Computed values

CdNiPuO$_6$ (C2/c) | r²SCAN+U | average QTAIM atomic volume of Cd 14.2 Å3 | average QTAIM atomic volume of Ni 7.7 Å3 | average QTAIM atomic volume of Pu 13.1 Å3 | average QTAIM atomic volume of O 13.0 Å3
C$_{11}$H$_9$N$_3$O$_2$S (P2$_1$) | r²SCAN+rVV10 | effective electron mass in the a direction 2.2 m_e | m$_e$* along b 4.9 m_e
Tl$_2$Mn$_3$Cl$_8$ (C2/m) | r²SCAN+U+rVV10 | modulus of the Mn atomic spin moment with SO coupling 4.47 μB
pharmacolite (CaHAsO$_4$·2H$_2$O) | r²SCAN+rVV10 | m*$_e$ (∥ layers) 0.53 m_e | electron DOS mass m$_{de}$ 0.52 m_e | conduction-band effective DOS at room temperature 9.5e+18 per cm³ | energy separation between the two lowest conduction bands 1.67 eV | m$_h$* 11 m_e | intralayer hole effective mass 7.5 m_e
Mn$_3$O$_2$F$_4$ (C2) | r²SCAN+U | effective density of states for holes at room temperature 1.6e+20 per cm³ | energy separation to the next valence band of the same spin 0.30 eV | absolute energy difference between the majority- and minority-spin VBMs 1.92 eV
Sr$_2$Ni$_3$ (Cmce) | r2SCAN | ρ × λ (worst axis) 45.5 ×10⁻¹⁶ Ω m²
Ni$_2$Ir (I4/mmm) | r2SCAN | DOS at the Fermi level (SOC included) 1.10 per eV per atom | cohesive energy with SOC 5.12 eV/atom
C$_{11}$H$_{16}$ClN$_3$O$_6$S$_2$ (P$\bar{1}$) | r²SCAN+rVV10 | average partial charge on carbon by Bader partitioning 0.27 e | average partial charge on hydrogen by Bader partitioning 0.18 e | average partial charge on oxygen by Bader partitioning -1.30 e | average partial charge on nitrogen by Bader partitioning -1.38 e | average partial charge on sulfur by Bader partitioning 3.20 e | average partial charge on chlorine by Bader partitioning -0.21 e